DFT results

| compound | space group | case | method | remark | calculated energy gap [eV] |
|---|---|---|---|---|---|
| AcLaTl2Se3S | Pm | - | optB86b-vdW | - | 1.89 |
| Au2GeSe3 | Cc | - | HISS | - | 1.84 |
| ReRhCoSi | F-43m | - | HISS | - | 0.00 |
| Zr2SiAsTe2 | P-4m2 | +2.25% biaxial strain in the (001) plane | DFT (LDA) | doubtful: it relaxed to a cell whose proportions differ from the given one's by over 8% | 0.00 |
| YGe3 | Cmcm | - | DFT (LDA) | - | 0.00 |
| Cs2TiBr5I | I4mm | +0.5% biaxial strain in the (110) plane | hybrid DFT (HSE06) | - | 2.34 |
| NbWSSe3 | P3m1 | - | PBEsol+DMFT | - | 0.00 |
| GaAlAs2 | P3m1 | +1% biaxial strain in the (0001) plane | hybrid DFT (HSE06) | - | 1.46 |